First-principles data

Crystal, Case, Functional, Remark, Result
the reaction Rh(acac)(cod)* → Rh(cyclo[CH2CH2CHCHCH2CHCHCH])(acac)* + H* on Rh(111) precovered with 5.1 O per nm², "1.57 nm² cell, acac: acetylacetonate, cod: 1,5-cyclooctadiene", r2SCAN+rVV10//rev-vdW-DF2, the same calculation in rev-vdW-DF2 missed its lab check on clean surfaces' barriers; the slab's lower magnetic state isn't used, "activation barrier from the adsorbed reactant 0.84 eV; energy of the transition state less that on the clean surface, both relative to the gas 0.82 eV"
"CH3CH2I* → CH2CH2I* + H* step on ruthenium(0001) carrying 1.9 preadsorbed 1,3-cyclohexadiene (chd) molecules per nm²", "1.59 nm² cell, chd: 1,3-cyclohexadiene", r2SCAN+rVV10//rev-vdW-DF2, "the same calculation in rev-vdW-DF2 missed its lab check on clean surfaces' barriers; only an estimate, as no saddle converged; a reactant or product has no intact minimum; further bonds break past the saddle", activation barrier from the adsorbed reactant 0.92 eV
reaction Al(N(CH3)2)(dmap)* → Al(N(CH3)2)* + dmap* on Al-terminated NiAl(100), dmap: 1-dimethylamino-2-propoxide, rev-vdW-DF2, "this method missed its lab check; only an estimate, as no saddle converged", activation barrier from the adsorbed reactant 1.03 eV
"Mo3Si(110) surface reaction SiH3Cl* → SiH3* + Cl* (Si-terminated slab, 8.9 at./nm² of preadsorbed Si)", 1.35 nm² surface supercell, optB88-vdW//rev-vdW-DF2, the same calculation in rev-vdW-DF2 missed its lab check on clean surfaces' barriers, activation barrier from the adsorbed reactant 0.55 eV; reverse activation barrier from the separately adsorbed products 1.33 eV; energy of the transition state relative to the gas-phase reactant 0.07 eV
CHCCHCHCCH2C* → CHCCHCHC* + CH2C* on Ir(100), -, optB88-vdW//rev-vdW-DF2, the same calculation in rev-vdW-DF2 missed its lab check, activation barrier from the adsorbed reactant 1.11 eV
"CH3CH(CH2)CH3* → CH3C(CH2)CH3* + H* on D0₂₃-ZrAl3(110), Al-terminated", -, rev-vdW-DF2, this method missed its lab check, activation barrier from the adsorbed reactant 0.92 eV
the reaction CH2C(N)NC* → CH2CN* + CN* on Al/Ru-terminated RuAl(110), -, RPBE//rev-vdW-DF2, -, activation barrier from the adsorbed reactant 0.87 eV
decomposition Al(CH3)2Cl2* → Al(CH3)Cl2* + CH3* on θ-CuAl2(101) with Al/Cu termination, -, rev-vdW-DF2, this method missed its lab check; DFT didn't follow the whole path, activation barrier from the adsorbed reactant 0.73 eV
MoO2I2* → MoO2I* + I* on Mo(321) already carrying 5.4 × 10¹⁴ Al adatoms/cm², 1.11 nm² surface supercell, RPBE//rev-vdW-DF2, it may split as it lands, activation barrier from the adsorbed reactant 0.33 eV
elementary step NH2* + * → NH* + H* on Ni2Al3(10-11) with Al termination, -, r2SCAN+rVV10//rev-vdW-DF2, the same calculation in rev-vdW-DF2 missed its lab check, activation barrier from the adsorbed reactant 1.66 eV
dissociation of adsorbed Si3H8 into adsorbed SiH3SiHSiH3 and H on PF3-precovered Ni/Si-terminated NiSi(111) (2.6 PF3/nm²), 1.16 nm² surface supercell, RPBE//rev-vdW-DF2, "an adsorbed state may be short-lived; the reactant is unbound in this method, so this means little", activation barrier from the adsorbed reactant 0.58 eV
*CH3CCHC(CH3)O → *CH3CCHCCH3 + *O on the Co/Si-terminated CoSi2(110) facet, -, optB88-vdW//rev-vdW-DF2, the same calculation in rev-vdW-DF2 missed its lab check, activation barrier from the adsorbed reactant 0.64 eV
reaction Hf(N(CH3)2)2Cp(NH)* → Hf(HN(CH3)2)(N(CH3)2)CpN* on Hf/N-terminated HfN(100), -, RPBE//rev-vdW-DF2, "the barrier may be far too high, as the path may not begin at the reactant's lowest pose; further bonds break past the saddle", activation barrier from the adsorbed reactant 1.97 eV